DFT results

At the GGA-PBEsol level, tetragonal HfZrTa2Ge2 [I4mm, no. 107] (under uniaxial strain of +1% in the [110] direction) shows an atomic volume of 18.2 Å³ per atom.
At the r²SCAN level, HgZn3SeTe3 [P3m1] shows an atomic volume of 28.7 Å³ per atom.
According to GGA-PBEsol, Ga2AlN2As [Cm] has an atomic volume of 14.1 Å³ per atom.
At the GGA-PBEsol level, monoclinic Ca3HfZr2N6 [C2/m, no. 12] shows an atomic volume of 12.9 Å³ per atom.
According to GGA-PBEsol, MgSbSe2I [C2/m] (-1.6% uniaxial strain along [100]) has an atomic volume of 26.7 Å³ per atom.
According to GGA-PBEsol, tetragonal KNaMg2As2 [P4mm, no. 99] has an atomic volume of 24.8 Å³ per atom.
According to r2SCAN+rVV10, YPd2Ge2 [I4/mmm] has an atomic volume of 18.0 Å³ per atom.
According to r²SCAN, tetragonal TiNbCoSi2 [I-4m2, no. 119] (under 7.5 GPa pressure) has an atomic volume of 14.6 Å³ per atom.